Relaxed structures from a DFT study of Pd2Al3 (P-3m1); D513 structure, in tension along [2-1-10]

They can include metastable forms, forms that only their symmetry keeps from distorting, and reference structures, such as a clean host or a free molecule. Many lattices were held, and may come from another functional.

The crystal (Pd2Al3), relaxed in r2SCAN with its tensile strain held at 1% and its other strains free:
{"group": "C2/m", "cell": {"a": 7.276, "b": 4.256, "c": 5.15, "beta": 90.06}, "sites": [["Al", "2a", 0, 0, 0], ["Al", "4i", 0.1677, 0.5, 0.6459], ["Pd", "4i", 0.1667, 0.5, 0.1568]]}

The crystal (Pd2Al3), relaxed in r2SCAN with its tensile strain held at 2.5% and its other strains free:
{"group": "C2/m", "cell": {"a": 7.245, "b": 4.32, "c": 5.135, "beta": 90.13}, "sites": [["Al", "2a", 0, 0, 0], ["Al", "4i", 0.169, 0.5, 0.6461], ["Pd", "4i", 0.1669, 0.5, 0.1563]]}

The crystal (Pd2Al3), relaxed in r2SCAN with its tensile strain held at 5% and its other strains free:
{"group": "C2/m", "cell": {"a": 7.202, "b": 4.425, "c": 5.111, "beta": 90.18}, "sites": [["Al", "2a", 0, 0, 0], ["Al", "4i", 0.1708, 0.5, 0.6463], ["Pd", "4i", 0.1674, 0.5, 0.1555]]}

The crystal (Pd2Al3), relaxed in r2SCAN with its tensile strain held at 7.5% and its other strains free:
{"group": "C2/m", "cell": {"a": 7.159, "b": 4.53, "c": 5.092, "beta": 90.24}, "sites": [["Al", "2a", 0, 0, 0], ["Al", "4i", 0.1722, 0.5, 0.6463], ["Pd", "4i", 0.1679, 0.5, 0.1548]]}

The crystal (Pd2Al3), relaxed in r2SCAN with its tensile strain held at 10% and its other strains free:
{"group": "C2/m", "cell": {"a": 7.126, "b": 4.636, "c": 5.077, "beta": 90.37}, "sites": [["Al", "2a", 0, 0, 0], ["Al", "4i", 0.1729, 0.5, 0.6458], ["Pd", "4i", 0.1685, 0.5, 0.1541]]}

The crystal (Pd2Al3), relaxed in r2SCAN with its tensile strain held at 12.5% and its other strains free:
{"group": "C2/m", "cell": {"a": 7.093, "b": 4.741, "c": 5.061, "beta": 90.42}, "sites": [["Al", "2a", 0, 0, 0], ["Al", "4i", 0.1734, 0.5, 0.6454], ["Pd", "4i", 0.169, 0.5, 0.1532]]}

The crystal (Pd2Al3), relaxed in r2SCAN with its tensile strain held at 15% and its other strains free:
{"group": "C2/m", "cell": {"a": 7.075, "b": 4.846, "c": 5.043, "beta": 90.37}, "sites": [["Al", "2a", 0, 0, 0], ["Al", "4i", 0.1735, 0.5, 0.645], ["Pd", "4i", 0.1697, 0.5, 0.1519]]}

The crystal (Pd2Al3), relaxed in r2SCAN with its tensile strain held at 17.5% and its other strains free:
{"group": "C2/m", "cell": {"a": 7.055, "b": 4.952, "c": 5.025, "beta": 90.32}, "sites": [["Al", "2c", 0, 0, 0.5], ["Al", "4i", 0.1733, 0.5, 0.1445], ["Pd", "4i", 0.1705, 0.5, 0.6504]]}

The crystal (Pd2Al3), relaxed in r2SCAN with its tensile strain held at 22.5% and its other strains free:
{"group": "C2/m", "cell": {"a": 7.017, "b": 5.162, "c": 4.993, "beta": 90.3}, "sites": [["Al", "2a", 0, 0, 0], ["Al", "4i", 0.1732, 0.5, 0.6424], ["Pd", "4i", 0.1725, 0.5, 0.1469]]}

The crystal (Pd2Al3), relaxed in r2SCAN with its tensile strain held at 25% and its other strains free:
{"group": "C2/m", "cell": {"a": 7.01, "b": 5.268, "c": 4.978, "beta": 90.06}, "sites": [["Al", "2c", 0, 0, 0.5], ["Al", "4i", 0.1739, 0.5, 0.1411], ["Pd", "4i", 0.1729, 0.5, 0.6451]]}

The crystal (Pd2Al3), relaxed in r2SCAN with its tensile strain held at 27.5% and its other strains free:
{"group": "C2/m", "cell": {"a": 7.0, "b": 5.373, "c": 4.961, "beta": 90.35}, "sites": [["Al", "2a", 0, 0, 0], ["Al", "4i", 0.1746, 0.5, 0.3603], ["Pd", "4i", 0.1728, 0.5, 0.8567]]}

The crystal (Pd2Al3), relaxed in r2SCAN with its tensile strain held at 20% and its other strains free:
{"group": "C2/m", "cell": {"a": 7.034, "b": 5.057, "c": 5.009, "beta": 90.37}, "sites": [["Al", "2c", 0, 0, 0.5], ["Al", "4i", 0.1735, 0.5, 0.1435], ["Pd", "4i", 0.1715, 0.5, 0.649]]}

The crystal (Pd2Al3), relaxed in PBEsol with its tensile strain held at 1% and its other strains free:
{"group": "C2/m", "cell": {"a": 7.263, "b": 4.249, "c": 5.14, "beta": 90.06}, "sites": [["Al", "2c", 0, 0, 0.5], ["Al", "4i", 0.1677, 0.5, 0.1454], ["Pd", "4i", 0.1667, 0.5, 0.6554]]}

The crystal (Pd2Al3), relaxed in PBEsol with its tensile strain held at 2.5% and its other strains free:
{"group": "C2/m", "cell": {"a": 7.231, "b": 4.312, "c": 5.125, "beta": 90.11}, "sites": [["Al", "2c", 0, 0, 0.5], ["Al", "4i", 0.1692, 0.5, 0.1456], ["Pd", "4i", 0.1668, 0.5, 0.6548]]}

The crystal (Pd2Al3), relaxed in PBEsol with its tensile strain held at 5% and its other strains free:
{"group": "C2/m", "cell": {"a": 7.186, "b": 4.417, "c": 5.101, "beta": 90.15}, "sites": [["Al", "2c", 0, 0, 0.5], ["Al", "4i", 0.1712, 0.5, 0.1457], ["Pd", "4i", 0.167, 0.5, 0.6539]]}

The crystal (Pd2Al3), relaxed in PBEsol with its tensile strain held at 7.5% and its other strains free:
{"group": "C2/m", "cell": {"a": 7.141, "b": 4.523, "c": 5.083, "beta": 90.21}, "sites": [["Al", "2a", 0, 0, 0], ["Al", "4i", 0.1727, 0.5, 0.6456], ["Pd", "4i", 0.1675, 0.5, 0.1533]]}

The crystal (Pd2Al3), relaxed in PBEsol with its tensile strain held at 10% and its other strains free:
{"group": "C2/m", "cell": {"a": 7.105, "b": 4.628, "c": 5.068, "beta": 90.33}, "sites": [["Al", "2a", 0, 0, 0], ["Al", "4i", 0.1736, 0.5, 0.6453], ["Pd", "4i", 0.168, 0.5, 0.1527]]}

The crystal (Pd2Al3), relaxed in PBEsol with its tensile strain held at 12.5% and its other strains free:
{"group": "C2/m", "cell": {"a": 7.075, "b": 4.733, "c": 5.05, "beta": 90.36}, "sites": [["Al", "2a", 0, 0, 0], ["Al", "4i", 0.1742, 0.5, 0.645], ["Pd", "4i", 0.1684, 0.5, 0.1518]]}

The crystal (Pd2Al3), relaxed in PBEsol with its tensile strain held at 15% and its other strains free:
{"group": "C2/m", "cell": {"a": 7.055, "b": 4.838, "c": 5.032, "beta": 90.28}, "sites": [["Al", "2a", 0, 0, 0], ["Al", "4i", 0.1744, 0.5, 0.6446], ["Pd", "4i", 0.1689, 0.5, 0.1505]]}

The crystal (Pd2Al3), relaxed in PBEsol with its tensile strain held at 17.5% and its other strains free:
{"group": "C2/m", "cell": {"a": 7.033, "b": 4.943, "c": 5.015, "beta": 90.23}, "sites": [["Al", "2a", 0, 0, 0], ["Al", "4i", 0.1745, 0.5, 0.6438], ["Pd", "4i", 0.1696, 0.5, 0.1489]]}

The crystal (Pd2Al3), relaxed in PBEsol with its tensile strain held at 20% and its other strains free:
{"group": "C2/m", "cell": {"a": 7.013, "b": 5.048, "c": 4.999, "beta": 90.2}, "sites": [["Al", "2c", 0, 0, 0.5], ["Al", "4i", 0.1746, 0.5, 0.1426], ["Pd", "4i", 0.1705, 0.5, 0.6472]]}

The crystal (Pd2Al3), relaxed in PBEsol with its tensile strain held at 25% and its other strains free:
{"group": "C2/m", "cell": {"a": 6.982, "b": 5.259, "c": 4.967, "beta": 90.25}, "sites": [["Al", "2c", 0, 0, 0.5], ["Al", "4i", 0.1758, 0.5, 0.8597], ["Pd", "4i", 0.1713, 0.5, 0.356]]}

The crystal (Pd2Al3), relaxed in PBEsol with its tensile strain held at 27.5% and its other strains free:
{"group": "C2/m", "cell": {"a": 6.976, "b": 5.364, "c": 4.95, "beta": 90.74}, "sites": [["Al", "2a", 0, 0, 0], ["Al", "4i", 0.1768, 0.5, 0.3609], ["Pd", "4i", 0.1709, 0.5, 0.8573]]}

The crystal (Pd2Al3), relaxed in PBEsol with its tensile strain held at 22.5% and its other strains free:
{"group": "C2/m", "cell": {"a": 6.995, "b": 5.154, "c": 4.982, "beta": 90.02}, "sites": [["Al", "2c", 0, 0, 0.5], ["Al", "4i", 0.1753, 0.5, 0.1417], ["Pd", "4i", 0.1708, 0.5, 0.6459]]}

The crystal (Pd2Al3), relaxed in RPBE with its tensile strain held at 1% and its other strains free:
{"group": "C2/m", "cell": {"a": 7.381, "b": 4.318, "c": 5.225, "beta": 90.07}, "sites": [["Al", "2a", 0, 0, 0], ["Al", "4i", 0.1677, 0.5, 0.6454], ["Pd", "4i", 0.1667, 0.5, 0.1573]]}

The crystal (Pd2Al3), relaxed in RPBE with its tensile strain held at 2.5% and its other strains free:
{"group": "C2/m", "cell": {"a": 7.349, "b": 4.382, "c": 5.21, "beta": 90.15}, "sites": [["Al", "2a", 0, 0, 0], ["Al", "4i", 0.1691, 0.5, 0.6456], ["Pd", "4i", 0.1669, 0.5, 0.1568]]}

The crystal (Pd2Al3), relaxed in RPBE with its tensile strain held at 5% and its other strains free:
{"group": "C2/m", "cell": {"a": 7.3, "b": 4.489, "c": 5.188, "beta": 90.26}, "sites": [["Al", "2c", 0, 0, 0.5], ["Al", "4i", 0.171, 0.5, 0.1458], ["Pd", "4i", 0.1673, 0.5, 0.656]]}

The crystal (Pd2Al3), relaxed in RPBE with its tensile strain held at 7.5% and its other strains free:
{"group": "C2/m", "cell": {"a": 7.257, "b": 4.596, "c": 5.169, "beta": 90.34}, "sites": [["Al", "2c", 0, 0, 0.5], ["Al", "4i", 0.1723, 0.5, 0.1458], ["Pd", "4i", 0.168, 0.5, 0.6554]]}

The crystal (Pd2Al3), relaxed in RPBE with its tensile strain held at 10% and its other strains free:
{"group": "C2/m", "cell": {"a": 7.221, "b": 4.703, "c": 5.153, "beta": 90.48}, "sites": [["Al", "2a", 0, 0, 0], ["Al", "4i", 0.173, 0.5, 0.6455], ["Pd", "4i", 0.1687, 0.5, 0.1546]]}

The crystal (Pd2Al3), relaxed in RPBE with its tensile strain held at 12.5% and its other strains free:
{"group": "C2/m", "cell": {"a": 7.195, "b": 4.81, "c": 5.135, "beta": 90.57}, "sites": [["Al", "2a", 0, 0, 0], ["Al", "4i", 0.1733, 0.5, 0.6452], ["Pd", "4i", 0.1694, 0.5, 0.1536]]}

The crystal (Pd2Al3), relaxed in RPBE with its tensile strain held at 15% and its other strains free:
{"group": "C2/m", "cell": {"a": 7.173, "b": 4.917, "c": 5.117, "beta": 90.55}, "sites": [["Al", "2a", 0, 0, 0], ["Al", "4i", 0.1733, 0.5, 0.6449], ["Pd", "4i", 0.1701, 0.5, 0.1523]]}

The crystal (Pd2Al3), relaxed in RPBE with its tensile strain held at 17.5% and its other strains free:
{"group": "C2/m", "cell": {"a": 7.154, "b": 5.023, "c": 5.1, "beta": 90.49}, "sites": [["Al", "2a", 0, 0, 0], ["Al", "4i", 0.1733, 0.5, 0.6443], ["Pd", "4i", 0.1708, 0.5, 0.1507]]}

The crystal (Pd2Al3), relaxed in RPBE with its tensile strain held at 22.5% and its other strains free:
{"group": "C2/m", "cell": {"a": 7.119, "b": 5.237, "c": 5.066, "beta": 90.37}, "sites": [["Al", "2a", 0, 0, 0], ["Al", "4i", 0.1737, 0.5, 0.6423], ["Pd", "4i", 0.1727, 0.5, 0.1475]]}

The crystal (Pd2Al3), relaxed in RPBE with its tensile strain held at 25% and its other strains free:
{"group": "C2/m", "cell": {"a": 7.106, "b": 5.344, "c": 5.05, "beta": 90.13}, "sites": [["Al", "2a", 0, 0, 0], ["Al", "4i", 0.1745, 0.5, 0.6412], ["Pd", "4i", 0.173, 0.5, 0.1459]]}

The crystal (Pd2Al3), relaxed in RPBE with its tensile strain held at 20% and its other strains free:
{"group": "C2/m", "cell": {"a": 7.133, "b": 5.13, "c": 5.083, "beta": 90.46}, "sites": [["Al", "2a", 0, 0, 0], ["Al", "4i", 0.1737, 0.5, 0.6434], ["Pd", "4i", 0.1717, 0.5, 0.1493]]}
